Computed values

rutile SnO₂ (No. 136); DFT-PBEsol; formation energy from the elements: -1.77 eV per atom; vs experiment: formation enthalpy = -581 kJ/mol, or -2.01 eV/atom (cassiterite, 298 K)